Compound	Symmetry	Functional	Atomic volume [Å³ per atom]
LiScSe2	P-3m1	vdW-DF3-opt2	20